BaRh2Zn2 (I4/mmm) by PET-OMat-S (machine-learned potential) (remark: without LO-TO splitting) => highest phonon wavenumber at q = 0 (without LO–TO splitting) 225 cm-1
Ag2SnSe3 (Cmc2_1) by PET-OMat-S (machine-learned potential) (remark: without LO-TO splitting) => highest phonon wavenumber at q = 0 (without LO–TO splitting) 226 cm-1
Ti4VIr3 (I4/mmm) by PBEsol (remark: without LO-TO splitting) => highest phonon wavenumber at q = 0 (without LO–TO splitting) 348 cm-1
GaAlSe3 (R3c) by PBEsol (remark: without LO-TO splitting) => highest phonon wavenumber at q = 0 (without LO–TO splitting) 309 cm-1